Computed values

formula; space group; system; method; remark; result
tetragonal (P4mm) PbTiO3(001) sandwiched between short-circuited Au(001) electrodes; -; 16 cation planes thick, ending in TiO2 below and PbO above, fcc Au strained to fit the film, abrupt single-domain model, polarized toward the top interface, reached by spontaneous reversal from the opposite polarity, at the interface that the polarization points away from; r²SCAN+rVV10; "not checked against measurements; the electrode is strained by up to 5.7%; the film reconstructed here"; "d_int (last cation plane of the film to first plane of the electrode) 2.55 Å; buckling of the first electrode layer 0.03 Å; total Bader charge in the interface-side half of the electrode slab 1.68 e/nm²; average net Bader charge of the outermost O in the film -1.15 e; height of the film's outermost O atom relative to its last cation plane 0.31 Å"
hydroxylated wurtzite ZnO(0001), with 5.6 bridging OH per nm²; -; "C atom (bonded to H and 2 C; one of 3 alike) of intact adsorbed pyridine, coverage 0.92 per nm²"; PBEsol ΔSCF on r²SCAN+rVV10 geometries; "the slab has an unscreened polarization field; the slab's own field lowers the top's lines by roughly 0.2 eV against the substrate's; a bond of the surface opens; less sure, as electrons probably drifted into a level that the hole pulls down"; C 1s binding energy (referenced to the vacuum level of the adsorbate-free surface, calibrated to one measured line) 289.48 eV
unmodified iridium (111); -; ordered monolayer of the carboxylic acid C12H22O2 (R-COOH → RCOO* + ½ H2, R = undec-10-enyl), packing density 5.24 molecules/nm², 1 per supercell; BEEF-vdW on rev-vdW-DF2 geometries; "not checked against measurements; a thicker slab probably binds a little more strongly"; SAM formation energy per molecule vs the unfunctionalized surface and gas-phase precursor (negative if exothermic) -1.00 eV
the reaction N2H4* → 2 NH2* on Rh(111) precovered with 9.9 CO per nm²; -; 1.01 nm² cell; rev-vdW-DF2; this method missed its lab check on clean surfaces' barriers; "activation energy (Ea) relative to the adsorbed reactant state 1.32 eV; reverse activation barrier from the separately adsorbed products 1.42 eV; ETS(covered) − ETS(clean), both relative to the gas phase 0.41 eV"
cubic Al8As7Sb; F-43m, cubic; Sn-for-Sb substitution (Sn_Sb), ordered structure, atoms exchanged with the bulk elements; r²SCAN with HSE06 band edges; not checked against measurements; "formation energy with the Fermi level at midgap 1.82 eV; thermodynamically stable charge state at EF = E_VBM + Eg/2 -1 e"
gaseous RuH(CH2CHCHCH2)(OH)(CO)2; -; -; ωB97X-D3(BJ); a species has a lower, rearranged form; dipole moment 3.28 D
wurtzite AlN; P63mc; K on Al's site, net spin 1 μB at charge -1 and 0 μB at charge -2; HSE06 hybrid DFT; -; "mass-weighted lattice relaxation ΔQ between the -1 and -2 charge states 1.87 amu^½ Å; ΔR_max between charge states -1 and -2 0.20 Å"
amorphous InGaZnO4 slab bearing 6.9 OH per square nanometer of surface; -; "band of the skeletal bend at O bonded to Al, C and Ga (mixed with the Al-O stretch of O bonded to Al, C and Ga; one mode per cell) at the reacting site before the step O-AlMe(OiPr)* + H2O → O-Al(OH)(OiPr)* + CH4 (earlier: AlMe2(OiPr) monomer binds at O-H and loses Me as CH4), slab model with a cell area of 1.2 nm²"; r²SCAN+rVV10; "not checked against measurements; one small patch, and a learned potential made the glass"; out-of-plane IR intensity per cell 0.0 km/mol
antipolar orthorhombic (Pbca) HfO2 with Si on 6.25% of the cation sites and Ce on 6.25% of the cation sites; -; stress-free, one quasi-random Hf28Si2Ce2O64 cell; r2SCAN meta-GGA; not checked against measurements; "smallest pseudocubic lattice constant 5.027 Å; intermediate pseudo-cubic cell parameter 5.091 Å; longest pseudocubic lattice constant 5.233 Å"
baddeleyite (O2Zr); -; Tc-for-Zr substitution (Tc_Zr), in the q = +3 charge state; r2SCAN meta-GGA; such values missed their lab check, which had only other elements; Zr 3d XPS binding energy shift from the pristine host (initial-state approximation, one atom 4.0 Å away from the defect center) 0.71 eV
reaction Cu(dmap)* + H* → Cu* + Hdmap* on Al/Cu-terminated η2-CuAl(001) (axes b < c < a); -; Hdmap: 1-dimethylamino-2-propanol, dmap: 1-dimethylamino-2-propoxide; RPBE//rev-vdW-DF2; this method puts whole depositions too far uphill; energy change of the surface reaction, each species adsorbed on its own 1.20 eV
gaseous V(SiH3)Cl3; -; name: trichloro(silyl)vanadium; binary-encounter-Bethe (BEB) theory on G0W0 levels//ωB97X-D3(BJ); not checked against measurements; "electron-impact total ionization cross section (TICS) at 70 eV 18.2 Å²; electron-impact total ionization cross section (TICS) at 100 eV 17.5 Å²; electron-impact total ionization cross section (TICS) at 200 eV 13.6 Å²; electron-impact total ionization cross section (TICS) at 500 eV 7.87 Å²; electron-impact total ionization cross section (TICS) at 1000 eV 4.74 Å²"